DFT results

Task: estimate the r2SCAN meta-GGA result for a B<sub>i</sub> center in Cd<sub>4</sub>ZnO<sub>5</sub> (R3m).
Answer: volume that one added B atom takes up 9.5 Å³ and change of the cell's net moment with one B atom added 0.00 μB

Task: estimate the r²SCAN+rVV10 result for a B<sub>i</sub> center in Ga<sub>2</sub>BiP (I-42d).
Answer: volume that one added B atom takes up 23.2 Å³ and change of the cell's net moment with one B atom added 0.96 μB

Task: estimate the r2SCAN meta-GGA result for a B<sub>i</sub> center in Ti<sub>4</sub>GeSi<sub>7</sub> (I2<sub>1</sub>2<sub>1</sub>2<sub>1</sub>).
Answer: volume that one added B atom takes up 4.1 Å³ and change of the cell's net moment with one B atom added 0.00 μB

Task: estimate the r2SCAN meta-GGA result for a B<sub>i</sub> center in cobalt carbodiimide (P6<sub>3</sub>/mmc).
Answer: volume that one added B atom takes up 4.7 Å³ and change of the cell's net moment with one B atom added 3 μB

Task: estimate the r2SCAN meta-GGA result for interstitial B in Co9Si4B2 (I-42m).
Answer: volume that one added B atom takes up 4.8 Å³ and change of the cell's net moment with one B atom added 0.74 μB

Q: What does r2SCAN meta-GGA give for interstitial B in Ti7SiN8 (Fm-3m)?
A: The volume that one added B atom takes up is 11.8 Å³ and the change of the cell's net moment with one B atom added is 0.00 μB.

Q: What does r²SCAN+rVV10 give for a B<sub>i</sub> center in MgHg<sub>4</sub>Te<sub>5</sub> (I-4m2)?
A: The volume that one added B atom takes up is 5.7 Å³ and the change of the cell's net moment with one B atom added is 0.00 μB.

Task: estimate the r2SCAN meta-GGA result for a B<sub>i</sub> center in CuGe<sub>12</sub>Si<sub>16</sub>P<sub>3</sub> (P1).
Answer: volume that one added B atom takes up 11.6 Å³ and change of the cell's net moment with one B atom added 0.00 μB

Task: estimate the r2SCAN meta-GGA result for interstitial B in Cu5Ge2 (Cmcm).
Answer: volume that one added B atom takes up 4.3 Å³ and change of the cell's net moment with one B atom added 0.00 μB

Q: What does r²SCAN+rVV10 give for interstitial B in luzonite-type In3GaAs4 (P-43m)?
A: The volume that one added B atom takes up is 23.1 Å³ and the change of the cell's net moment with one B atom added is 0.84 μB.

Task: estimate the r2SCAN meta-GGA result for a B<sub>i</sub> center in Cr<sub>5</sub>N<sub>6</sub> (P6<sub>3</sub>/mcm).
Answer: volume that one added B atom takes up 10.7 Å³ and change of the cell's net moment with one B atom added 1.11 μB